the reaction Ir(EtCp)(chd)* → Ir(EtCp)* + chd* on Ir(111) precovered with 5.6 CO per nm² (1.61 nm² cell, chd: 1,3-cyclohexadiene) was studied in RPBE//rev-vdW-DF2 (remark: the barrier may be too high, as the path starts above the reactants' lowest state; the clean surface's value is doubtful; DFT didn't follow the whole path), where its change in transition-state energy from the clean surface, with both energies relative to the gas equals 1.49 eV.

Within RPBE//rev-vdW-DF2, H2O2* + Cl* → OOH* + HCl* over Rh(111) at an Cl precoverage of 6.0 per nm² (1.01 nm² cell) (remark: only an estimate, as no saddle converged; the clean surface's value is doubtful) is found to have a change in transition-state energy from the clean surface, with both energies relative to the gas of 0.59 eV.

Within rev-vdW-DF2, (CH3)3CNH2* → CH3C(CH2)(CH3)NH2* + H*, Ru(0001), 1.9 chd nm⁻² precoverage (1.59 nm² cell, chd: 1,3-cyclohexadiene) (remark: this method missed its lab check on clean surfaces' barriers; the clean surface's cell may differ in width) is found to have a change in transition-state energy from the clean surface, with both energies relative to the gas of 0.39 eV.

Within r²SCAN+rVV10//rev-vdW-DF2, the reaction (CH3)2NNH2* → N(CH3)2* + NH2* on Mo(110) precovered with 10.7 O per nm² (1.12 nm² cell) (remark: the same calculation in rev-vdW-DF2 missed its lab check on clean surfaces' barriers; the layer has a lower arrangement that the search missed) is found to have a change in transition-state energy from the clean surface, with both energies relative to the gas of 0.23 eV.